{"compound": "Sn3Bi", "space_group": "Fm-3m", "method": "r2SCAN+rVV10", "reflectance (450 nm) [%]": 87, "reflectance (550 nm) [%]": 81, "reflectance (633 nm) [%]": 81, "reflectance (650 nm) [%]": 82}
{"compound": "Y6Ge2SiSe3", "space_group": "C2/m, no. 12", "method": "r2SCAN+rVV10", "reflectance (450 nm) [%]": 33, "reflectance (550 nm) [%]": 33, "reflectance (633 nm) [%]": 38, "reflectance (650 nm) [%]": 38}
{"compound": "PaOTe", "space_group": "P4/nmm, no. 129", "method": "r2SCAN+rVV10", "reflectance (450 nm) [%]": 37, "reflectance (550 nm) [%]": 35, "reflectance (633 nm) [%]": 32, "reflectance (650 nm) [%]": 31}
{"compound": "HfRuPdGa", "space_group": "I-4m2", "method": "DFT-r2SCAN", "reflectance (450 nm) [%]": 46, "reflectance (550 nm) [%]": 48, "reflectance (633 nm) [%]": 49, "reflectance (650 nm) [%]": 51}
{"compound": "TaNi2Sb2", "space_group": "Pnma, no. 62", "method": "r2SCAN+rVV10", "reflectance (450 nm) [%]": 51, "reflectance (550 nm) [%]": 51, "reflectance (633 nm) [%]": 45, "reflectance (650 nm) [%]": 46}
{"compound": "Au12Ge", "space_group": "Im-3", "method": "DFT-r2SCAN", "reflectance (450 nm) [%]": 59, "reflectance (550 nm) [%]": 64, "reflectance (633 nm) [%]": 66, "reflectance (650 nm) [%]": 67}
{"compound": "CaLaAu2Zn2", "space_group": "P-3m1", "method": "DFT-r2SCAN", "reflectance (450 nm) [%]": 54, "reflectance (550 nm) [%]": 55, "reflectance (633 nm) [%]": 60, "reflectance (650 nm) [%]": 61}
{"compound": "Y4AgTe2Se", "space_group": "P2/m, no. 10", "method": "r2SCAN+rVV10", "reflectance (450 nm) [%]": 26, "reflectance (550 nm) [%]": 32, "reflectance (633 nm) [%]": 36, "reflectance (650 nm) [%]": 37}
{"compound": "La6GeSe5", "space_group": "C2/m", "method": "r2SCAN+rVV10", "reflectance (450 nm) [%]": 19, "reflectance (550 nm) [%]": 24, "reflectance (633 nm) [%]": 26, "reflectance (650 nm) [%]": 26}
{"compound": "TiTa4Mo", "space_group": "C2/m, no. 12", "method": "DFT-r2SCAN", "reflectance (450 nm) [%]": 47, "reflectance (550 nm) [%]": 46, "reflectance (633 nm) [%]": 53, "reflectance (650 nm) [%]": 55}
{"compound": "Zr6GeTe2", "space_group": "P-62m", "method": "DFT-r2SCAN", "reflectance (450 nm) [%]": 42, "reflectance (550 nm) [%]": 60, "reflectance (633 nm) [%]": 64, "reflectance (650 nm) [%]": 63}
{"compound": "Cu2Sn3", "space_group": "P63/mmc, no. 194", "method": "DFT-r2SCAN", "reflectance (450 nm) [%]": 71, "reflectance (550 nm) [%]": 78, "reflectance (633 nm) [%]": 81, "reflectance (650 nm) [%]": 81}